First-principles data

formula; case; method; remark; result
surface-bound NH on the (111) facet of nickel; lateral cell area: 0.85 nm²; r²SCAN+rVV10//rev-vdW-DF2; "not checked against measurements; the surface itself rearranges"; "mean formation energy per adsorbate at 11.8 per nm², against NH3(g) and H2(g) 0.31 eV; mean formation energy per adsorbate at 13.0 per nm², against NH3(g) and H2(g) 0.45 eV; mean formation energy per adsorbate at 14.2 per nm², against NH3(g) and H2(g) 0.61 eV"
layer of atomic bromine adsorbed on the β-Mo2N(001) face terminated by both molybdenum and nitrogen; lateral cell area: 1.08 nm²; r²SCAN+rVV10//rev-vdW-DF2; not checked against measurements; "average formation energy per adsorbate at a coverage of 8.3 nm⁻², relative to gas-phase Br2 -2.32 eV; average formation energy per adsorbate at a coverage of 9.3 nm⁻², relative to gas-phase Br2 -2.20 eV; average formation energy per adsorbate at a coverage of 11.1 nm⁻², relative to gas-phase Br2 -1.73 eV"
P-covered Ir(111) surface (atomic P adlayer); lateral cell area: 1.03 nm²; r²SCAN+rVV10//rev-vdW-DF2; -; "mean formation energy per adsorbate at 1.0 per nm², against PH3(g) and H2(g) -2.56 eV; mean formation energy per adsorbate at 3.9 per nm², against PH3(g) and H2(g) -2.47 eV; mean formation energy per adsorbate at 5.8 per nm², against PH3(g) and H2(g) -2.30 eV; mean formation energy per adsorbate at 7.8 per nm², against PH3(g) and H2(g) -2.10 eV; mean formation energy per adsorbate at 9.7 per nm², against PH3(g) and H2(g) -1.83 eV; mean formation energy per adsorbate at 11.6 per nm², against PH3(g) and H2(g) -1.50 eV"
an adlayer of N(CH3)2 on Al-terminated γ-TiAl(110); 1.37 nm² cell; RPBE//rev-vdW-DF2; not checked against measurements; "integral formation energy per adsorbate at 0.7 nm⁻² coverage, vs. CH4(g), NH3(g) and H2(g) 1.96 eV; integral formation energy per adsorbate at 1.5 nm⁻² coverage, vs. CH4(g), NH3(g) and H2(g) 1.98 eV; integral formation energy per adsorbate at 2.2 nm⁻² coverage, vs. CH4(g), NH3(g) and H2(g) 2.08 eV; integral formation energy per adsorbate at 2.9 nm⁻² coverage, vs. CH4(g), NH3(g) and H2(g) 2.13 eV; integral formation energy per adsorbate at 3.7 nm⁻² coverage, vs. CH4(g), NH3(g) and H2(g) 2.24 eV; integral formation energy per adsorbate at 4.4 nm⁻² coverage, vs. CH4(g), NH3(g) and H2(g) 2.37 eV"